Relaxed structures from a DFT study of interstitial Na at the coherent twin boundary on (111) in GaP (F-43m); a rotation twin

They can include metastable forms, forms that only their symmetry keeps from distorting, and reference structures, such as a clean host or a free molecule. Many lattices were held, and may come from another functional. Learned potentials proposed many of the starting structures, and made any amorphous part.

A periodic cell with the fault and a point defect at one site (144 Ga, 1 Na and 144 P atoms, charge +1), relaxed in r2SCAN:
289
Lattice="11.5961 -6.695 0 0 13.3901 0 0 0 37.8991" pbc="T T T"
Ga 5.801 -3.349 -0.004
Ga 9.667 -3.349 -0.001
Ga 7.734 0 -0.003
Ga 5.799 3.346 -0.002
Ga 9.666 3.347 -0.003
Ga 0.002 6.695 -0.004
Ga 3.868 6.695 -0.003
Ga 7.733 6.694 -0.003
Ga 1.935 10.044 -0.001
P 5.8 -3.347 2.357
P 9.666 -3.347 2.358
P 0.002 0.001 2.356
P 3.867 0.001 2.356
P 7.733 0.001 2.357
P 1.935 3.348 2.356
P 5.799 3.348 2.358
P 9.666 3.349 2.357
P 0.002 6.696 2.357
P 3.867 6.696 2.357
P 7.733 6.696 2.357
P 1.935 10.044 2.358
Ga 7.733 -4.462 3.147
Ga 1.935 -1.114 3.147
Ga 5.8 -1.114 3.146
Ga 9.665 -1.115 3.147
Ga 0.003 2.233 3.147
Ga 3.867 2.233 3.147
Ga 7.733 2.233 3.147
Ga 1.935 5.58 3.146
Ga 5.8 5.58 3.147
Ga 9.666 5.58 3.146
Ga 0.002 8.928 3.147
Ga 3.867 8.928 3.147
P 7.732 -4.461 5.509
P 1.934 -1.114 5.509
P 5.799 -1.114 5.508
P 9.665 -1.114 5.509
P 0.002 2.233 5.509
P 3.866 2.233 5.509
P 7.732 2.234 5.509
P 1.934 5.581 5.508
P 5.8 5.581 5.509
P 9.665 5.581 5.508
P 0.001 8.928 5.509
P 3.867 8.929 5.509
Ga 9.665 -5.577 6.297
Ga 3.867 -2.23 6.297
Ga 7.732 -2.229 6.297
Ga 1.934 1.118 6.298
Ga 5.799 1.118 6.297
Ga 9.665 1.118 6.297
Ga 0.001 4.465 6.297
Ga 3.867 4.465 6.297
Ga 7.733 4.466 6.297
Ga 1.934 7.813 6.297
Ga 5.8 7.813 6.297
Ga 0.002 11.16 6.297
P 9.664 -5.577 8.66
P 3.866 -2.23 8.66
P 7.731 -2.23 8.66
P 1.933 1.118 8.66
P 5.799 1.118 8.66
P 9.664 1.118 8.66
P 0.001 4.465 8.66
P 3.866 4.465 8.66
P 7.732 4.465 8.66
P 1.933 7.813 8.66
P 5.799 7.813 8.66
P 0.001 11.161 8.66
Ga 5.799 -3.345 9.452
Ga 9.664 -3.345 9.452
Ga 0.001 0.002 9.452
Ga 3.866 0.002 9.452
Ga 7.731 0.002 9.452
Ga 1.933 3.35 9.452
Ga 5.799 3.35 9.452
Ga 9.664 3.35 9.452
Ga 0.001 6.697 9.452
Ga 3.866 6.697 9.452
Ga 7.731 6.697 9.452
Ga 1.933 10.045 9.452
P 5.798 -3.346 11.83
P 9.663 -3.346 11.83
P -0.001 0.002 11.83
P 3.865 0.002 11.829
P 7.73 0.002 11.829
P 1.932 3.35 11.829
P 5.798 3.349 11.83
P 9.663 3.349 11.829
P 0 6.697 11.83
P 3.865 6.697 11.829
P 7.73 6.697 11.829
P 1.932 10.044 11.83
Ga 9.663 -5.577 12.617
Ga 3.865 -2.23 12.617
Ga 7.73 -2.23 12.617
Ga 1.932 1.118 12.615
Ga 5.798 1.117 12.617
Ga 9.663 1.118 12.616
Ga -0.001 4.465 12.617
Ga 3.865 4.465 12.617
Ga 7.731 4.465 12.617
Ga 1.932 7.813 12.617
Ga 5.798 7.812 12.616
Ga -0.001 11.16 12.617
P 9.662 -5.578 14.983
P 3.865 -2.231 14.983
P 7.73 -2.23 14.983
P 1.932 1.117 14.981
P 5.798 1.117 14.983
P 9.663 1.117 14.982
P -0.001 4.465 14.983
P 3.865 4.465 14.983
P 7.73 4.465 14.983
P 1.932 7.812 14.983
P 5.797 7.812 14.982
P -0.001 11.159 14.983
Ga 7.73 -4.462 15.766
Ga 1.932 -1.114 15.765
Ga 5.797 -1.114 15.766
Ga 9.662 -1.115 15.766
Ga 0 2.233 15.765
Ga 3.864 2.232 15.765
Ga 7.73 2.233 15.766
Ga 11.595 2.233 15.766
Ga 1.932 5.58 15.766
Ga 5.797 5.581 15.766
Ga 9.662 5.58 15.767
Ga 3.864 8.927 15.766
P 7.729 -4.463 18.136
P 1.932 -1.115 18.134
P 5.797 -1.116 18.137
P 9.662 -1.115 18.136
P 0 2.231 18.134
P 3.863 2.231 18.134
P 7.73 2.232 18.136
P 1.932 5.579 18.137
P 5.797 5.58 18.136
P 9.662 5.579 18.137
P -0.001 8.927 18.136
P 3.865 8.926 18.136
Ga 5.796 -3.348 18.918
Ga 9.663 -3.348 18.914
Ga -0.001 0 18.917
Ga 3.864 0 18.918
Ga 7.729 0.001 18.919
Ga 11.595 -0.001 18.918
Ga 1.932 3.347 18.918
Ga 5.796 3.347 18.914
Ga 9.663 3.347 18.919
Ga 3.865 6.694 18.919
Ga 7.73 6.695 18.919
Ga 1.932 10.044 18.914
P 9.665 -3.35 21.285
P 0 -0.001 21.291
P 3.864 -0.001 21.291
P 7.73 -0.001 21.291
P 1.932 3.346 21.291
P 5.795 3.345 21.285
P 9.663 3.346 21.292
P -0.001 6.693 21.291
P 3.865 6.693 21.291
P 7.73 6.694 21.291
P 1.932 10.044 21.285
P 5.797 10.041 21.291
Ga 9.664 -5.58 22.071
Ga 7.734 -2.236 22.064
Ga 1.932 1.114 22.072
Ga 5.796 1.115 22.071
Ga 9.662 1.114 22.072
Ga -0.001 4.46 22.071
Ga 3.864 4.46 22.071
Ga 7.726 4.46 22.065
Ga 1.932 7.815 22.064
Ga 5.797 7.809 22.073
Ga 0.001 11.158 22.071
Ga 3.863 11.158 22.071
P 9.664 -5.58 24.447
P 7.742 -2.241 24.436
P 11.595 -2.236 24.447
P 1.932 1.114 24.448
P 5.796 1.115 24.447
P 9.663 1.114 24.446
P 3.865 4.459 24.447
P 7.719 4.455 24.436
P 1.932 7.823 24.436
P 5.798 7.809 24.446
P 0.002 11.157 24.447
P 3.863 11.157 24.447
Ga 1.932 -1.115 25.233
Ga 5.809 -1.125 25.194
Ga 9.665 -1.116 25.23
Ga 0.002 2.228 25.233
Ga 3.861 2.228 25.233
Ga 7.731 2.226 25.23
Ga 11.592 2.231 25.23
Ga 1.932 5.59 25.194
Ga 5.795 5.579 25.23
Ga 9.652 5.57 25.195
Ga 3.868 8.926 25.23
Ga 7.73 8.921 25.23
P 5.876 -1.165 27.566
P 1.933 -1.114 27.616
P 9.676 -1.122 27.602
P 0.003 2.227 27.616
P 3.86 2.227 27.616
P 7.72 2.219 27.602
P 11.592 2.242 27.602
P 9.585 5.531 27.567
P 5.784 5.572 27.602
P 1.932 5.668 27.566
P 3.868 8.937 27.602
P 7.74 8.914 27.602
Ga 9.662 -3.35 28.407
Ga 3.997 -0.079 28.351
Ga 7.759 -0.003 28.408
Ga 11.58 0.022 28.408
Ga 5.798 3.345 28.408
Ga 9.649 3.319 28.408
Ga 1.932 3.497 28.351
Ga 11.464 6.616 28.352
Ga 3.88 6.717 28.408
Ga 7.701 6.692 28.408
Ga 1.932 10.039 28.407
Ga 5.811 10.014 28.408
Na 1.932 1.115 29.534
P 9.652 -3.343 30.784
P 3.925 -0.037 30.802
P 7.742 -0.003 30.784
P 11.591 0.007 30.785
P 9.658 3.335 30.785
P 1.933 3.413 30.802
P 5.81 3.352 30.784
P 3.871 6.701 30.784
P 7.72 6.692 30.785
P 11.539 6.659 30.802
P 1.933 10.026 30.784
P 5.804 10.03 30.784
Ga 11.565 -4.447 31.605
Ga 5.853 -1.151 31.612
Ga 9.668 -1.116 31.591
Ga 3.898 2.248 31.605
Ga 7.732 2.223 31.59
Ga 11.592 2.232 31.59
Ga 9.61 5.545 31.611
Ga 1.933 5.64 31.612
Ga 5.794 5.58 31.59
Ga 3.871 8.926 31.59
Ga 7.732 8.918 31.59
Ga 1.934 12.234 31.604
P 9.665 -1.117 33.948
P 7.733 2.229 33.948
P 5.799 5.578 33.948
P 0 8.925 33.948
P 3.868 8.924 33.948
P 7.731 8.924 33.948
P 5.807 -1.122 33.961
P 0.001 2.23 33.954
P 3.868 2.231 33.954
P 1.934 5.586 33.961
P 9.658 5.573 33.961
P 1.934 12.271 33.954
Ga 1.935 1.114 34.742
Ga 5.805 1.113 34.745
Ga 9.665 1.114 34.744
Ga -0.001 4.466 34.745
Ga 3.869 4.467 34.745
Ga 7.726 4.458 34.75
Ga 11.595 4.457 34.745
Ga 5.8 7.809 34.744
Ga 9.659 7.809 34.745
Ga 3.87 11.152 34.745
Ga 7.74 -2.238 34.75
Ga 1.935 7.818 34.75
P 9.666 -5.58 37.103
P 3.868 -2.232 37.103
P 7.735 -2.233 37.107
P 1.935 1.115 37.101
P 5.801 1.115 37.104
P 9.666 1.115 37.103
P 0.002 4.463 37.103
P 3.868 4.463 37.104
P 7.731 4.462 37.107
P 1.935 7.813 37.107
P 5.801 7.81 37.103
P 0.002 11.158 37.103
Ga 0.003 0 37.894
Ga 3.868 -0.001 37.895
Ga 1.935 3.347 37.894

A periodic cell with the fault and a point defect at one site (144 Ga, 1 Na and 144 P atoms, charge +1), relaxed in r2SCAN:
289
Lattice="11.5961 -6.695 0 0 13.3901 0 0 0 37.8991" pbc="T T T"
Ga 11.593 -6.694 0.001
Ga 5.797 -3.347 0.001
Ga 9.665 -3.348 0.002
Ga 3.864 0.001 0
Ga 7.73 0.001 0.001
Ga 11.595 0.001 -0.001
Ga 1.931 3.349 0.001
Ga 5.797 3.35 0.001
Ga 9.66 3.347 0.002
Ga 3.864 6.699 0.002
Ga 7.729 6.696 -0.001
Ga 1.931 10.043 0.001
P 11.595 -6.694 2.362
P 5.797 -3.347 2.362
P 9.664 -3.347 2.363
P 3.864 0.001 2.362
P 7.73 0.001 2.362
P 1.932 3.349 2.362
P 5.797 3.349 2.362
P 9.661 3.348 2.363
P -0.001 6.696 2.361
P 3.864 6.697 2.363
P 7.73 6.696 2.361
P 1.932 10.044 2.362
Ga 7.73 -4.462 3.15
Ga 1.932 -1.115 3.15
Ga 5.797 -1.114 3.149
Ga 9.663 -1.115 3.15
Ga 3.864 2.233 3.149
Ga 11.595 2.233 3.15
Ga 1.932 5.581 3.15
Ga 5.797 5.581 3.15
Ga 9.662 5.58 3.15
Ga 0 2.233 3.151
Ga 7.729 2.233 3.151
Ga 3.864 8.929 3.151
P 7.729 -4.461 5.513
P 11.594 -4.462 5.514
P 1.93 -1.114 5.513
P 5.796 -1.114 5.513
P 9.661 -1.114 5.513
P 3.863 2.234 5.513
P 7.728 2.234 5.514
P 11.594 2.233 5.513
P 1.93 5.581 5.513
P 5.796 5.581 5.513
P 9.661 5.581 5.513
P 3.863 8.929 5.514
Ga 9.661 -5.577 6.299
Ga 3.863 -2.229 6.299
Ga 7.729 -2.229 6.299
Ga 11.594 -2.23 6.299
Ga 1.931 1.118 6.299
Ga 5.796 1.118 6.299
Ga 9.661 1.118 6.299
Ga 3.863 4.466 6.299
Ga 7.729 4.466 6.299
Ga 11.594 4.465 6.299
Ga 1.931 7.813 6.299
Ga 5.796 7.813 6.299
P 9.659 -5.576 8.664
P 3.861 -2.229 8.663
P 7.727 -2.229 8.663
P 11.592 -2.229 8.664
P 1.929 1.119 8.663
P 5.794 1.119 8.663
P 9.659 1.119 8.664
P 3.861 4.466 8.663
P 7.727 4.466 8.664
P 11.592 4.466 8.663
P 1.929 7.814 8.664
P 5.794 7.814 8.664
Ga 11.592 -6.692 9.453
Ga 5.794 -3.345 9.453
Ga 9.659 -3.345 9.453
Ga 3.861 0.003 9.452
Ga 7.727 0.003 9.453
Ga 11.592 0.003 9.453
Ga 1.929 3.35 9.453
Ga 5.794 3.351 9.453
Ga 9.659 3.35 9.453
Ga 3.861 6.698 9.453
Ga 7.727 6.698 9.453
Ga 1.928 10.045 9.453
P 11.591 -6.692 11.832
P 5.793 -3.345 11.833
P 9.658 -3.345 11.833
P 3.86 0.003 11.831
P 7.725 0.003 11.832
P 11.591 0.003 11.832
P 1.928 3.351 11.832
P 5.793 3.351 11.832
P 9.658 3.35 11.833
P 3.86 6.698 11.833
P 7.725 6.698 11.832
P 1.927 10.046 11.832
Ga 9.658 -5.576 12.617
Ga 3.86 -2.228 12.616
Ga 7.725 -2.229 12.617
Ga 11.591 -2.229 12.617
Ga 1.928 1.119 12.616
Ga 5.792 1.118 12.616
Ga 9.658 1.119 12.617
Ga 3.86 4.466 12.618
Ga 7.725 4.466 12.617
Ga 11.591 4.466 12.617
Ga 1.927 7.814 12.617
Ga 5.793 7.813 12.617
P 9.657 -5.576 14.985
P 3.859 -2.227 14.983
P 7.725 -2.229 14.985
P 11.59 -2.228 14.984
P 1.927 1.118 14.983
P 5.791 1.118 14.983
P 9.657 1.119 14.985
P 3.859 4.466 14.986
P 7.724 4.467 14.984
P 11.59 4.467 14.986
P 1.926 7.814 14.985
P 5.792 7.814 14.985
Ga 7.725 -4.461 15.766
Ga 11.591 -4.461 15.762
Ga 1.927 -1.113 15.766
Ga 5.792 -1.113 15.765
Ga 9.657 -1.113 15.766
Ga 3.859 2.234 15.766
Ga 7.723 2.234 15.762
Ga 11.59 2.235 15.766
Ga 1.927 5.582 15.766
Ga 5.792 5.583 15.766
Ga 9.657 5.582 15.766
Ga 3.859 8.931 15.762
P 7.726 -4.462 18.138
P 11.593 -4.462 18.132
P 1.927 -1.113 18.138
P 5.792 -1.113 18.137
P 9.658 -1.114 18.138
P 3.859 2.234 18.138
P 7.721 2.233 18.132
P 11.589 2.234 18.138
P 1.927 5.583 18.138
P 5.792 5.583 18.138
P 9.656 5.581 18.138
P 3.859 8.933 18.132
Ga 5.792 -3.345 18.915
Ga 9.662 -3.348 18.911
Ga 3.859 0.002 18.918
Ga 7.725 0.002 18.915
Ga 11.59 0.003 18.92
Ga 9.652 3.347 18.911
Ga 1.927 3.35 18.916
Ga 5.792 3.35 18.916
Ga 3.859 6.703 18.911
Ga 7.725 6.697 18.92
Ga 11.59 6.697 18.916
Ga 1.926 10.045 18.916
P 9.672 -3.353 21.283
P 3.86 0.002 21.293
P 7.728 0.002 21.29
P 11.591 0.002 21.294
P 9.645 3.342 21.283
P 1.927 3.351 21.29
P 5.794 3.351 21.29
P 3.86 6.712 21.283
P 7.726 6.697 21.294
P 11.589 6.698 21.29
P 1.927 10.043 21.29
P 5.794 10.043 21.29
Ga 7.738 -2.237 22.039
Ga 3.861 4.48 22.04
Ga 11.578 4.458 22.04
Ga 11.594 -2.227 22.079
Ga 1.927 1.118 22.068
Ga 5.795 1.118 22.068
Ga 9.659 1.114 22.079
Ga 7.724 4.468 22.08
Ga 1.924 7.814 22.079
Ga 5.797 7.813 22.08
Ga 9.657 7.809 22.08
Ga 3.86 11.159 22.068
P 7.824 -2.287 24.414
P 1.917 1.124 24.445
P 5.808 1.124 24.445
P 11.497 4.409 24.414
P 3.862 4.576 24.414
P 3.863 11.144 24.445
P 9.652 1.106 24.452
P 0.011 4.462 24.452
P 7.714 4.462 24.453
P 1.925 7.825 24.452
P 5.8 7.825 24.453
P 9.669 7.801 24.453
Ga 5.952 -1.205 25.186
Ga 3.863 2.413 25.187
Ga 1.774 12.184 25.187
Ga 11.585 -4.457 25.259
Ga 9.696 -1.11 25.26
Ga 7.737 2.237 25.259
Ga 11.579 2.2 25.26
Ga 1.908 5.609 25.26
Ga 5.817 5.608 25.261
Ga 9.625 5.584 25.261
Ga 3.862 8.917 25.259
Ga 7.742 8.895 25.261
Na 3.864 0 26.048
P 7.734 -4.466 27.622
P 5.814 -1.125 27.631
P 9.667 -1.118 27.621
P 0 2.232 27.622
P 7.73 2.232 27.622
P 11.59 2.23 27.621
P 3.864 2.252 27.631
P 1.932 5.585 27.621
P 5.796 5.585 27.622
P 9.658 5.577 27.622
P 3.864 8.928 27.622
P 1.915 12.265 27.631
Ga 9.664 -3.348 28.425
Ga 7.744 0.004 28.428
Ga 11.595 0.001 28.427
Ga 9.661 3.347 28.425
Ga 1.921 3.359 28.428
Ga 5.808 3.359 28.428
Ga 3.864 6.697 28.425
Ga 7.729 6.695 28.427
Ga 11.58 6.699 28.428
Ga 1.927 10.028 28.428
Ga 5.801 10.028 28.428
Ga 3.864 0 28.613
P 11.592 -6.693 30.8
P 9.664 -3.348 30.797
P 7.735 0.001 30.8
P 9.664 3.347 30.797
P 1.93 3.351 30.8
P 5.802 3.351 30.8
P 0 6.695 30.799
P 3.865 6.695 30.797
P 7.731 6.695 30.799
P 1.932 10.038 30.8
P 5.799 10.038 30.8
P 3.866 0 30.916
Ga 7.735 -4.465 31.597
Ga 11.594 -4.461 31.598
Ga 5.83 -1.134 31.621
Ga 9.667 -1.118 31.597
Ga 7.734 2.233 31.598
Ga 11.593 2.23 31.597
Ga 3.866 2.268 31.621
Ga 1.933 5.584 31.597
Ga 5.798 5.584 31.597
Ga 9.66 5.577 31.597
Ga 3.865 8.924 31.599
Ga 1.902 12.257 31.621
P 7.732 -4.464 33.955
P 5.805 -1.12 33.972
P 9.665 -1.116 33.956
P -0.001 2.232 33.956
P 3.866 2.239 33.973
P 7.732 2.232 33.956
P 1.933 5.581 33.955
P 5.798 5.58 33.955
P 9.663 5.579 33.956
P -0.001 8.926 33.956
P 3.866 8.926 33.956
P 1.926 12.271 33.972
Ga 9.663 -5.58 34.748
Ga 9.664 1.115 34.748
Ga 0.001 4.464 34.748
Ga 7.731 4.465 34.748
Ga 1.932 7.812 34.748
Ga 5.8 7.811 34.748
Ga 7.739 -2.235 34.756
Ga 1.93 1.119 34.752
Ga 5.802 1.117 34.752
Ga 3.865 4.472 34.756
Ga 11.589 4.459 34.756
Ga 3.865 11.155 34.751
P 9.662 -5.579 37.108
P 3.864 -2.231 37.111
P 7.732 -2.232 37.114
P 1.931 1.117 37.111
P 5.798 1.117 37.111
P 9.662 1.116 37.108
P -0.001 4.464 37.108
P 3.864 4.467 37.114
P 7.729 4.464 37.108
P 11.592 4.462 37.114
P 1.931 7.812 37.108
P 5.797 7.812 37.108

A periodic cell with the fault and a point defect at one site (144 Ga, 1 Na and 144 P atoms, charge +1), relaxed in r2SCAN:
289
Lattice="11.5961 -6.695 0 0 13.3901 0 0 0 37.8991" pbc="T T T"
P 11.593 -6.695 2.335
P 5.798 -3.348 2.335
P 9.649 -3.339 2.328
P 3.864 0.001 2.338
P 7.732 0.001 2.335
P 1.931 3.35 2.335
P 5.798 3.35 2.335
P 9.676 3.356 2.328
P -0.001 6.696 2.339
P 3.864 6.68 2.328
P 7.73 6.696 2.339
P 1.931 10.042 2.335
Ga 11.583 -4.455 3.085
Ga 1.931 -1.116 3.113
Ga 5.798 -1.115 3.113
Ga 9.664 -1.112 3.124
Ga 3.865 2.234 3.113
Ga 7.743 2.24 3.085
Ga 1.929 5.579 3.124
Ga 5.801 5.579 3.124
Ga 9.661 5.583 3.124
Ga 0.002 8.925 3.124
Ga 3.865 8.913 3.085
Ga 7.728 8.925 3.124
P 11.5 -4.407 5.459
P 5.811 -1.123 5.49
P 9.654 -1.105 5.497
P 3.865 2.247 5.49
P 7.827 2.288 5.459
P 1.928 5.567 5.497
P 5.803 5.567 5.498
P 9.672 5.591 5.498
P 3.865 8.817 5.459
P 0.014 8.93 5.497
P 7.717 8.93 5.498
P 1.92 12.268 5.49
Ga 1.777 1.207 6.232
Ga 5.954 1.206 6.232
Ga 3.866 10.979 6.232
Ga 7.739 -2.236 6.304
Ga 11.582 -2.198 6.305
Ga 9.699 1.112 6.305
Ga 3.865 4.474 6.304
Ga 7.745 4.497 6.306
Ga 11.588 4.459 6.304
Ga 1.912 7.783 6.305
Ga 5.82 7.783 6.305
Ga 9.628 7.808 6.306
Na 3.865 0 7.096
P 9.66 -5.575 8.667
P 7.731 -2.231 8.667
P 11.592 -2.228 8.666
P 1.916 1.126 8.677
P 5.816 1.126 8.677
P 9.669 1.12 8.666
P 3.866 4.464 8.667
P 7.737 4.467 8.667
P 1.934 7.806 8.666
P 5.799 7.806 8.666
P 3.866 11.139 8.677
P 0.001 11.159 8.667
Ga 9.663 -3.346 9.47
Ga 7.747 -0.003 9.473
Ga 9.666 3.349 9.47
Ga 1.929 3.363 9.473
Ga 5.803 3.363 9.473
Ga 0.001 6.696 9.472
Ga 3.867 6.694 9.47
Ga 7.732 6.696 9.472
Ga 11.582 6.692 9.473
Ga 1.923 10.032 9.473
Ga 5.81 10.032 9.473
Ga 3.866 0 9.659
P 5.803 -3.351 11.845
P 9.665 -3.347 11.842
P 7.736 -0.001 11.845
P 9.665 3.348 11.842
P 1.933 3.352 11.845
P 5.8 3.353 11.845
P 0.001 6.695 11.844
P 3.867 6.695 11.842
P 7.732 6.695 11.844
P 11.593 6.694 11.845
P 1.931 10.04 11.845
P 3.867 0 11.962
Ga 9.661 -5.577 12.642
Ga 7.734 -2.233 12.644
Ga 11.594 -2.229 12.642
Ga 9.668 1.118 12.642
Ga 3.866 4.466 12.644
Ga 7.736 4.466 12.642
Ga 1.934 7.807 12.642
Ga 5.799 7.806 12.642
Ga -0.001 11.157 12.644
Ga 1.902 1.134 12.666
Ga 5.83 1.135 12.666
Ga 3.867 11.122 12.666
P 9.664 -5.578 15.001
P 7.733 -2.232 15.001
P 1.928 1.119 15.018
P 5.806 1.12 15.017
P 9.666 1.116 15
P 0.001 4.464 15.001
P 3.867 4.464 15.001
P 7.734 4.464 15
P 1.935 7.81 15
P 5.8 7.81 15.001
P 0.001 11.158 15.001
P 3.868 11.151 15.018
Ga 7.732 -4.464 15.793
Ga 11.59 -4.459 15.801
Ga 5.803 -1.117 15.797
Ga 9.665 -1.115 15.793
Ga 3.867 2.235 15.797
Ga 7.74 2.236 15.801
Ga 1.934 5.579 15.793
Ga 5.801 5.579 15.793
Ga 9.665 5.58 15.793
Ga 0.003 8.926 15.793
Ga 3.867 8.918 15.801
Ga 1.931 12.272 15.797
P 7.732 -4.464 18.153
P 1.934 -1.117 18.156
P 5.801 -1.117 18.156
P 9.665 -1.116 18.153
P -0.001 2.233 18.159
P 3.868 2.232 18.156
P 7.736 2.233 18.159
P 1.935 5.578 18.153
P 5.801 5.579 18.153
P 9.666 5.579 18.153
P 0.003 8.926 18.153
P 3.867 8.923 18.159
Ga 5.8 -3.349 18.945
Ga 9.663 -3.347 18.946
Ga 0.001 0 18.945
Ga 3.867 -0.001 18.944
Ga 7.734 0 18.945
Ga 1.934 3.348 18.945
Ga 5.801 3.348 18.945
Ga 9.668 3.348 18.946
Ga 0.002 6.695 18.943
Ga 3.868 6.691 18.946
Ga 7.733 6.694 18.943
Ga 1.934 10.041 18.945
P 5.799 -3.348 21.306
P 9.663 -3.347 21.307
P 0.001 0 21.306
P 3.866 0 21.306
P 7.732 0 21.306
P 1.933 3.348 21.306
P 5.799 3.347 21.306
P 9.665 3.348 21.307
P 0.001 6.695 21.305
P 3.866 6.694 21.307
P 7.732 6.695 21.305
P 1.933 10.042 21.306
Ga 9.664 -5.579 22.094
Ga 3.866 -2.232 22.094
Ga 7.731 -2.232 22.095
Ga 1.933 1.116 22.094
Ga 5.799 1.115 22.094
Ga 9.664 1.116 22.094
Ga 0 4.463 22.094
Ga 3.866 4.463 22.095
Ga 7.732 4.463 22.094
Ga 1.933 7.81 22.094
Ga 5.799 7.81 22.094
Ga 0.001 11.158 22.095
P 9.663 -5.579 24.457
P 3.865 -2.232 24.457
P 7.73 -2.232 24.458
P 1.932 1.116 24.457
P 5.798 1.116 24.457
P 9.663 1.116 24.457
P 0 4.463 24.457
P 3.865 4.463 24.458
P 7.73 4.463 24.457
P 1.932 7.81 24.457
P 5.798 7.811 24.457
P 0 11.158 24.458
Ga 7.73 -4.464 25.243
Ga 1.933 -1.116 25.243
Ga 5.797 -1.116 25.243
Ga 9.663 -1.116 25.243
Ga -0.001 2.232 25.243
Ga 3.865 2.231 25.243
Ga 7.73 2.231 25.243
Ga 1.932 5.579 25.243
Ga 5.798 5.579 25.243
Ga 9.663 5.579 25.243
Ga 0 8.927 25.243
Ga 3.865 8.926 25.243
P 7.73 -4.463 27.607
P 11.595 -4.463 27.607
P 1.931 -1.116 27.607
P 5.797 -1.116 27.607
P 9.662 -1.116 27.607
P 3.864 2.232 27.607
P 7.73 2.232 27.607
P 11.595 2.232 27.607
P 1.932 5.579 27.607
P 5.797 5.579 27.607
P 9.662 5.579 27.607
P 3.864 8.927 27.607
Ga 11.594 -6.695 28.396
Ga 5.796 -3.348 28.396
Ga 9.662 -3.348 28.397
Ga 3.864 0 28.396
Ga 7.729 0 28.397
Ga 11.594 0 28.396
Ga 1.931 3.348 28.397
Ga 5.797 3.347 28.396
Ga 9.662 3.347 28.397
Ga 3.864 6.695 28.397
Ga 7.729 6.695 28.397
Ga 1.931 10.042 28.397
P 11.594 -6.694 30.776
P 5.796 -3.347 30.776
P 9.662 -3.347 30.777
P 3.863 0.001 30.775
P 7.729 0.001 30.776
P 11.594 0 30.776
P 1.931 3.348 30.777
P 5.796 3.348 30.776
P 9.661 3.348 30.777
P 3.863 6.696 30.777
P 7.729 6.696 30.776
P 1.931 10.043 30.776
Ga 7.729 -4.463 31.561
Ga 11.594 -4.463 31.561
Ga 1.931 -1.115 31.56
Ga 5.796 -1.115 31.56
Ga 9.662 -1.115 31.561
Ga 3.863 2.232 31.56
Ga 7.729 2.232 31.561
Ga 11.594 2.232 31.561
Ga 1.931 5.58 31.561
Ga 5.797 5.58 31.561
Ga 9.661 5.58 31.561
Ga 3.864 8.927 31.561
P 7.728 -4.463 33.929
P 11.594 -4.463 33.929
P 1.932 -1.115 33.927
P 5.795 -1.115 33.927
P 9.661 -1.115 33.929
P 3.863 2.231 33.927
P 7.729 2.232 33.93
P 11.594 2.232 33.928
P 1.93 5.58 33.929
P 5.796 5.58 33.928
P 9.661 5.58 33.928
P 3.863 8.927 33.929
Ga 9.661 -5.578 34.71
Ga 3.863 -2.231 34.709
Ga 7.728 -2.23 34.706
Ga 11.594 -2.231 34.71
Ga 1.931 1.117 34.709
Ga 5.796 1.116 34.709
Ga 9.662 1.117 34.71
Ga 3.863 4.463 34.706
Ga 7.729 4.464 34.71
Ga 1.931 7.812 34.71
Ga 5.796 7.811 34.71
Ga -0.001 11.16 34.706
P 9.661 -5.578 37.082
P 3.864 -2.231 37.082
P 7.726 -2.229 37.077
P 11.593 -2.23 37.082
P 1.931 1.117 37.082
P 5.796 1.116 37.082
P 9.663 1.117 37.082
P 3.864 4.461 37.077
P 7.73 4.465 37.082
P 1.931 7.811 37.082
P 5.796 7.81 37.082
P 0.002 11.161 37.077
Ga 11.594 -6.694 37.86
Ga 5.797 -3.347 37.859
Ga 9.657 -3.344 37.856
Ga 3.864 0.001 37.862
Ga 7.73 0.001 37.86
Ga 11.595 0.001 37.864
Ga 1.931 3.349 37.86
Ga 5.797 3.349 37.86
Ga 9.667 3.351 37.856
Ga 3.864 6.69 37.856
Ga 7.729 6.696 37.864
Ga 1.931 10.043 37.86
